DFT results

Calculations on the (100) surface plane of α-ThSi2-type lanthanum disilicide (d_slab = 6.5 Å) with PET-OMat-S (machine-learned potential) yield a surface energy of 1.0 J/m².
With PET-MAD-S 1.6 (machine-learned potential), we obtain for the (010) surface of demicheleite-(I) (BiSI) [Pnma] (6.2 Å film) a surface energy of 0.4 J/m².
With PET-OMat-S (machine-learned potential), we obtain for the (100) surface plane of Ag4 Br5 Na1 [No. 12] (d_slab = 12.0 Å) a surface energy of 0.1 J/m².
Calculations on the (100) surface plane of O2 S1 Te1 Zr2 [No. 4] (d_slab = 11.6 Å) with MACE-MPA-0 (machine-learned potential) yield a surface energy of 0.6 J/m².
Calculations on the (10-10) surface plane of wurtzite magnesium telluride (d_slab = 7.9 Å) with r2SCAN+D4 yield a surface energy of 0.4 J/m².
With GGA-PBE, we obtain for the (100) surface plane of hafnium oxide [No. 137] (d_slab = 7.1 Å) (remark: doubtful: it includes the strain energy of another functional's geometry) a surface energy of 1.0 J/m².
Calculations on the (11-20) surface of WSiC2 [P63mc] (7.7 Å film) with GGA-PBE (remark: doubtful: it includes the strain energy of another functional's geometry) yield a surface energy of 1.9 J/m².
With GGA-PBE, we obtain for the (10-11) surface plane of germanium triphosphide [No. 166] (d_slab = 10.3 Å) (remark: doubtful: it includes the strain energy of another functional's geometry) a surface energy of 0.5 J/m².
Calculations on the (010) surface plane of calcium carbide-II [No. 15] (d_slab = 4.1 Å) with GGA-PBEsol yield a surface energy of 0.8 J/m².
With LDA, we obtain for the (100) surface plane of Co2 Si2 Ti1 V1 [No. 31] (d_slab = 5.4 Å) (remark: doubtful: it includes the strain energy of another functional's geometry) a surface energy of 3.2 J/m².
Calculations on the (010) surface plane of ordered Hf0.5Ti0.5Si [No. 26] (d_slab = 5.1 Å) with GGA-PBE yield a surface energy of 2.3 J/m².
Calculations on the (010) surface plane of Fe3 Ni1 [No. 65] (d_slab = 7.8 Å) with PET-OMat-S (machine-learned potential) yield a surface energy of 2.3 J/m².
Calculations on the (100) surface plane of gallium(III) sulfide [No. 44] (d_slab = 9.1 Å) with PBEsol+D3 (remark: doubtful: it includes the strain energy of another functional's geometry) yield a surface energy of 0.7 J/m².
With GGA-PBEsol, we obtain for the (010) surface of PtPdSi2 [Pmc21] (12.0 Å film) a surface energy of 2.2 J/m².
Calculations on the (0001) surface of TaMo4 [R-3m] (18.2 Å film) with GGA-PBEsol yield a surface energy of 3.3 J/m².
Calculations on the (11-20) surface of HfTaN2 [P-6m2] (9.1 Å film) with PET-OMat-S (machine-learned potential) yield a surface energy of 2.1 J/m².
With SCAN, we obtain for the (100) surface plane of ordered In0.2Ga0.4Al0.4P [No. 44] (d_slab = 7.8 Å) (remark: doubtful: it includes the strain energy of another functional's geometry) a surface energy of 0.9 J/m².
With r²SCAN, we obtain for the (11-20) surface plane of B1 Ga1 P2 [No. 160] (d_slab = 7.0 Å) (remark: doubtful: it includes the strain energy of another functional's geometry) a surface energy of 0.7 J/m².
With PET-MAD-S 1.6+D3(BJ) (machine-learned potential), we obtain for the (10-10) surface plane of hexagonal lithium iodide (d_slab = 4.0 Å) a surface energy of 0.2 J/m².
Calculations on the (100) surface plane of barium monosilicide [No. 63] (d_slab = 12.3 Å) with PET-OMat-S (machine-learned potential) yield a surface energy of 0.6 J/m².
Calculations on the (10-10) surface plane of Al6 As5 Sb1 [No. 157] (d_slab = 12.2 Å) with SCAN (remark: doubtful: it includes the strain energy of another functional's geometry) yield a surface energy of 0.8 J/m².
Calculations on the (010) surface plane of ordered Mg0.25Cd0.75O [No. 8] (d_slab = 7.1 Å) with LDA (remark: doubtful: it includes the strain energy of another functional's geometry) yield a surface energy of 1.0 J/m².
Calculations on the (010) surface plane of Ag2 Al2 Cu1 [No. 71] (d_slab = 3.9 Å) with EAM (force field) yield a surface energy of 1.2 J/m².
Calculations on the (110) surface plane of magnesium metavanadate [No. 12] (d_slab = 6.4 Å) with r²SCAN yield a surface energy of 0.7 J/m².